compound & symmetry & theory & remark & result \\
\hline
intermetallic ScPdCu4 & F-43m & r2SCAN & - & nearest neighbours (Cu–Cu) 2.41 Å; nearest neighbours (Pd–Cu) 2.84 Å; nearest neighbours (Sc–Cu) 2.84 Å \\
PbRu(PO4)2 & C2/m & HSE06 & - & calculated band gap 2.0 eV \\
Cr2Rh6Ir & C2/m & r2SCAN & - & sizes of spin moments (with spin-orbit coupling, Cr) 2.65 μB; sizes of spin moments (with spin-orbit coupling, Rh) 0.40 μB; sizes of spin moments (with spin-orbit coupling, Ir) 0.38 μB; net spin moment (with spin-orbit coupling) 2.93 μB per formula unit \\
calcium nickel gallium silicide (CaNiGaSi) & R3m & r2SCAN & - & resistivity times mean free path along worst axis 15.7 ×10⁻¹⁶ Ω m² \\
CrNb3Se6 & P1 & r2SCAN & - & site moments (Cr) 3.06 μB \\
AgBi2Se3F & P21/m & r2SCAN & - & mean Bader charge (Ag) 0.40 e; mean Bader charge (Bi) 1.37 e; mean Bader charge (Se) -0.79 e; mean Bader charge (F) -0.78 e \\
intermetallic Nb3Pt4Ga2 & C2/m & r2SCAN & metallic, and in good metals electrons carry most of the heat & bulk over shear modulus 2.68; longitudinal sound speed 4.90 km/s; transverse sound speed 2.45 km/s; mean sound speed 2.75 km/s; Debye temperature 327 K; minimum lattice thermal conductivity 0.87 W/(m K) \\
cesium zinc beryllium fluoride (CsZnBe3F9) & P-6c2 & r2SCAN + SOC & - & valence spin splitting 3 meV; conduction spin splitting 0.00 meV \\
Na2Ag(CO3)2 & P21/c & HSE06 & - & sizes of the largest moments within atomic spheres (Ag) 0.49 μB \\
BaYAgTeSe2 & Cmcm & r2SCAN+rVV10 & - & energy of formation -1.7 eV per atom \\
intermetallic Fe3Ni3Pt2 & Pmmm & r2SCAN & - & bulk modulus 209 GPa \\
C13H15N3O2 & P-1 & r2SCAN+rVV10 & - & hole mass (at 15° from [110]) 2.8 m_e; hole mass (at 22° from a) 9.4 m_e; hole mass (at 4° from the normal to the ab plane) 32 m_e \\
yttrium gallium silicide (YGaSi) & P3m1 & r2SCAN & - & elastic constant (C11) 185 GPa; elastic constant (C12) 77.2 GPa; elastic constant (C13) 56.3 GPa; elastic constant (C33) 65.2 GPa; elastic constant (C44) 69.0 GPa; elastic constant (C14) -8.4 GPa \\
intermetallic NiRhBi2 & P-3m1 & r2SCAN & - & interband ε2 (3 eV) 17; interband ε2 (5 eV) 6.5 \\
Ca3MnNb3N8 & R-3m & r2SCAN & - & bulk modulus 183 GPa \\
lithium mercury aluminum sulfide (LiHg2AlS4) & I-4 & r2SCAN shifted to the HSE06 gap & - & calculated onset above band gap 0.04 eV; onset of direct absorption at 10 per μm 3.41 eV; direct absorption at 589 nm 0.00 per μm; efficiency of an ideal solar cell 0.5 μm thick by direct absorption 12.2 % \\